DFT results

## In3P2As (P3m1), (11-20) surface plane, 4.2 Å film
GGA-PBEsol results
electron affinity (EA): 3.6 eV

## ordered InP0.5As0.5 (P2_13)
r²SCAN results
theoretical energy gap between occupied and unoccupied states: 0.000 eV